bulk ZnO crystal in P63mc, etch reaction ZnO(s) + 2 HCl(g) + 2 N2H4(g) → ZnCl2(N2H4)2(g) + H2O(g) by rev-vdW-DF2//r²SCAN+rVV10 (remark: only r2SCAN+rVV10 has a lab check's verdict; the last uptake includes an O atom's return to its site) -> overall ΔE per removed atom -1.97 eV
first transition state in the aqueous oxidation of the Si-Si bond of Si(GeH3)2(OH)-SiH3 (a cluster model of SiGe) by H2O2, 3 further explicit waters, etchant at 1 mol/L, multistep oxidation; at this point: Si-O forms and H transfer by ωB97M-V/SMD//B3LYP-D4 -> Si(central)–Si(leaving) Wiberg index 0.94, q_IAO(central Si) 0.71 e, charge of the departing Si atom in the intrinsic atomic orbital basis 0.35 e, Wiberg bond order (WBO) of the forming silicon–oxygen bond 0.32
gaseous NiH(dmap), name: (1-dimethylamino-2-propoxo)hydridonickel by B2GP-PLYP-D3(BJ)//ωB97X-D3(BJ) (remark: not checked against measurements) -> ionisation energy (vertical) 8.73 eV, VEA 1.04 eV, EA_ad 1.34 eV
layered hexagonal (held flat) GaN with B on 8.33% of the cation sites, clamped to the wurtzite phase's (0001) plane at +2% biaxial strain, one quasi-random Ga44B4N48 cell by r²SCAN+rVV10 -> CN_eff(Ga) 3.3, average bond length of Ga 1.899 Å, CN_eff(B) 3.0, average bond length of B 1.503 Å, CN_eff(N) 2.8, average bond length of N 1.798 Å
rearranged F-containing amorphous HfO2 after replacement of 0.8 O/nm² with 2 F each, reaction O(surface) + 2 HF(g) → 2 F(surface) + H2O(g), in-plane supercell area: 1.20 nm2 by (RPA+rSE)@PBEsol//r²SCAN+rVV10 (remark: not checked against measurements; one patch of a glass that a learned potential made; rSE may overbind here) -> average ΔE of reaction over the coverage range from zero to the present coverage -1.77 eV
HexSH adsorbed on hydroxylated α-Al2O3(0001), with 15.3 bridging OH per nm², coverage 0.73 per nm², intact by r²SCAN+rVV10 -> smallest H-acceptor separation among adsorbate-donated S-H···O hydrogen bonds 2.10 Å, largest change in S–H bond distance upon adsorption 0.010 Å
hydroxylated monoclinic ZrO2(-111), with 4.5 bridging OH per nm², reaction Mo(NMe2)4 → Mo(NMe2)3* + NMe2* (with further changes of bonds; Mo(NMe2)4 = tetrakis(dimethylamido)molybdenum), 1.33 nm² cell, gas at 10 Pa by transition-state theory on optB88-vdW//r²SCAN+rVV10 (remark: r2SCAN+rVV10 missed its lab check on sticking probabilities; a lower path may exist; includes a rearrangement of the surface; its electronic state is in doubt; other bonds change too; with estimated vibrations) -> log10(net TOF / s⁻¹) at 150 °C, without competing reactions -4.3, log10(net TOF / s⁻¹) at 250 °C, without competing reactions -4.6, log10(net TOF / s⁻¹) at 350 °C, without competing reactions -4.9, log10(net TOF / s⁻¹) at 450 °C, without competing reactions -5.0
substitutional La on the Al site at the 180° domain wall lying in the (11-20) plane of wurtzite AlN, wall: armchair IDB, defect charge: 0, wall area per defect: 107 Å² by r²SCAN on r²SCAN+rVV10 geometries (remark: not checked against measurements; a deeper place may be missing) -> defect–domain-wall binding energy (positive = attractive) 0.052 eV
fluorite AuAl2(110) under a thin melt-quenched TiN layer, layer coverage 44 nm⁻², mean over 2 configurations, surface supercell area 153 Å² by PBEsol + SOC + Boltzmann transport (remark: the same calculation in r2SCAN missed its lab check on pure metals; a learned potential made the layer; the bare face reconstructs in this cell; so thin a layer can crystallize, which makes the result depend on the cell) -> drift-momentum loss fraction 1 − p on electron scattering (specular = 0) 0.895, thickness-normalized surface resistivity contribution, Δρ·t per surface, thick film, current-direction average 17.86 μΩ cm nm, (ρ_film − ρ0)·t/2 for a thick film with two identical surfaces, j ∥ [1-10] 20.32 μΩ cm nm, (ρ_film − ρ0)·t/2 for a thick film with two identical surfaces, j ∥ [001] 15.39 μΩ cm nm
all-amorphous Al2O3-on-InGaZn4O7 stack, O atom (bonded to 1 H at 0.97 Å and 3 Al at 1.98 to 2.10 Å; bonded to the added H; 1.7 Å into the amorphous Al2O3 from the interface) at an O vacancy with added 2 H (charge +4; 0.1 Å into the amorphous InGaZn4O7 from the interface) in a stack by PBEsol ΔSCF on HSE06 geometries (remark: atoms' shifts narrowly missed their lab check; one small model of the interface; includes a wider rearrangement of the stack; the passivant doesn't stay bonded at the defect) -> ΔBE (O 1s, same atom, with defect minus without) 3.64 eV, contribution of initial-state effects to the oxygen 1s XPS shift compared with the same atom without the defect 3.55 eV, final-state component of the O 1s CLS vs. the same atom in the defect-free cell 0.09 eV
gas-phase reaction Rh2Cl2(CO)4 → Rh2Cl2(CO)3 + CO by a collision-limit estimate on r²SCAN-D4//PBE0-D3(BJ) with Lindemann falloff (remark: not checked against measurements) -> decadic logarithm of the maximum rate coefficient in s⁻¹ at 300 °C in 100 Pa of N2 -2.7
thermal atomic layer deposition of Rh on Rh(111) using Rh(CH2CHCH2)(CO)2, O2 and CH3OH, pulsed in that order, doses: 10 Pa for 2 s then 100 Pa for 10 s then 100 Pa for 10 s, with 5 s purges by a mean-field microkinetic model on rev-vdW-DF2 (worse than guessing on published processes) (remark: this model missed its lab check; the model has no sink for the precursor's carbon, so any that stays limits growth; self-limited growth) -> net growth per cycle (GPC) of Rh at 200 °C 4.1 atoms/nm²
oxygen interstitial near the heterointerface of an amorphous HfO2 film on amorphous InGaZn4O7, 3.1 Å into the amorphous InGaZn4O7 from interface 1, bonded to 1 Ga + 1 In + 2 Zn at charge 0, bonded to 1 Ga + 1 In + 2 Zn at charge -2 by HISS (remark: one site in one model; a metastable level in HSE06; the glass itself may hold the carrier; includes a wider rearrangement of the stack; the same calculation in HSE06 missed its lab check) -> 0/-1 CTL referenced to the VBM of amorphous InGaZn4O7 2.89 eV
otherwise H-covered Si(001)-2×1, reaction BH3(g) → BH2* + H* (dissociative adsorption) at neighbouring atoms of two dimers in one row (bare Si and bare Si), 2.36 nm² cell by r²SCAN+rVV10 (remark: this method missed its lab check on barriers; no saddle was found) -> barrier height with respect to the start of the path 0.00 eV
bixbyite indium oxide in Ia-3, #206, Ni-for-In substitution (NiIn), charge 0, spin 1/2, on the In site with 6 O at a mean 2.18 Å, about Ci symmetry, nucleus: O with 3 In at 2.11 to 2.17 Å and 1 Ni at 2.18 Å, 2.18 Å from the atom with the most spin, mean of 2 alike by DFT-HSE06 -> spin-up minus spin-down p occupation in the atom's PAW sphere 0.061 electrons
amorphous phase of In-Ga-Zn-O with 1:3:2 cation stoichiometry, Ga atom (bonded to 4 O; 2.76 Å from the defect) at an O vacancy holding two H (charge +2; as one H on metal and a hydroxyl; the missing O was bonded to 1 Ga and 3 Zn; nearest metals Ga at 1.7 Å, Zn at 2.1 Å, Zn at 2.2 Å, Zn at 2.7 Å and Ga at 3.0 Å) by LAK on r²SCAN geometries (remark: such values missed their lab check; a learned potential made the glass; includes a lasting rearrangement of the glass) -> C_Q(⁷¹Ga) -11.9 MHz
bare Mo(110), surface Mo atom (bonded to 10 Mo, and to C and Si of the adsorbate; 0.1 Å above the adsorbate-free surface's top heavy atom) beside reacted SiMe3(NMe2) (split into C4H12NSi (on Mo) and CH3 (on Mo)), coverage 0.89 per nm² by r²SCAN ΔSCF on r²SCAN+rVV10 geometries (remark: its lab check passed, but had no case like this; other products may be lower) -> Mo 3d5/2 core-electron binding energy (CEBE) from EF on a scale anchored to one measured line 227.79 eV, molybdenum 3d5/2 core-electron binding energy shift (ΔCEBE) from the same level in the substrate -0.11 eV, initial-state contribution to the Mo 3d5/2 core-level shift relative to the substrate peak 0.02 eV, Mo 3d5/2 core-level shift from the substrate line (final-state part only) -0.13 eV
gas-phase reaction [Sn(OEt)4]2 → 2 Sn(OEt)4 by a collision-limit estimate on r²SCAN-D4//PBE0-D3(BJ) (remark: not checked against measurements) -> log10(k∞,max/s⁻¹) at 200 °C 5.0, log10(k∞,max/s⁻¹) at 300 °C 7.8, log10(k∞,max/s⁻¹) at 400 °C 9.7
rhombohedral molybdenum disulfide, O-for-S substitution (OS), Wyckoff 3a site with 3 Mo neighbours, mean distance 2.40 Å, chemical potentials set to the elemental phases by rev-vdW-DF2 with HSE06 band edges (remark: not checked against measurements) -> formation energy for EF in the middle of the band gap -1.21 eV, favoured charge state with the Fermi energy at the middle of the band gap 0.00 e
aqueous cleavage of the B-O bond of B(OH)2-OSi(OH)3 (a cluster model of borosilicate glass) by water (helped by acetic acid), associative attack at 1 molar etchant, with 3 more water molecules included explicitly by ωB97M-V/SMD//B3LYP-D4 (remark: this method missed its lab check) -> effective activation Gibbs energy at 25 °C (maximum rise above the lowest preceding minimum, reactants included) 46.8 kJ mol⁻¹, log10(k_Eyring/s⁻¹) per bond at 25 °C with 1 mol/L etchant 4.6, log k2 (Eyring, per bond, k2 in M⁻¹ s⁻¹, 25 °C, infinite dilution) 4.6
wurtzite-type AlN doped with calcium on 4.17% of the cation sites and oxygen on 4.17% of the anion sites, cell relaxed to zero stress, single Al46Ca2N46O2 SQS, all units switched together via the layered hexagonal phase by DFT-PBEsol (remark: not checked against measurements) -> energy barrier for polarization reversal 180.4 meV per formula unit, E_reversed − E_initial (dopants fixed in place) 2.9 meV per formula unit, ferroelectric polarization Ps along c, half of the total reversal 2P_s 128.1 μC cm⁻²
4H-SiC in P63mc, vacancy of C next to a vacancy of Si, 4H polytype, charge 0, spin 1, on the hexagonal site of Si and the quasi-cubic site of C, about Cs symmetry, nucleus: Si with 4 C at 1.83 to 1.90 Å, 1.83 Å from the atom with the most spin by DFT-HSE06 (remark: the ground state is unsure) -> Voronoi atomic spin population ρ 0.015 electrons, s-projected spin magnetization within the atom's PAW sphere -0.002 electrons, spin-up minus spin-down p occupation in the atom's PAW sphere -0.004 electrons, integrated d spin density inside the atomic PAW sphere 0.010 electrons
cobalt monosilicide (CoSi) in P2_13, #198, self-supporting film (orientation (100), thickness 0.22 nm), thickness: 4 atomic layers, termination on both faces: Co/Si cut 0.87 Å above the next Co/Si layer, temperature: 300 K, current direction: more conductive in-plane <100> by DFT-r2SCAN (remark: not checked against measurements; the relaxation wasn't fully converged; magnetic here, unlike the bulk, perhaps spuriously; functionals differ widely on its moments) -> ballistic conductance per width G/W at -0.2 eV relative to the Fermi level 3.02 G₀/nm, ballistic conductance per width G/W at -0.1 eV relative to the Fermi level 3.55 G₀/nm, ballistic conductance per width G/W at +0.1 eV relative to the Fermi level 4.30 G₀/nm, ballistic conductance per width G/W at +0.2 eV relative to the Fermi level 4.37 G₀/nm
the gas-phase dissociative ionization e⁻ + SiH(SiH3)2 → SiH3SiH + SiH3⁺ + 2 e⁻ by B2GP-PLYP-D3(BJ)//ωB97X-D3(BJ) (remark: not checked against measurements) -> thermodynamic threshold energy at 0 K 10.64 eV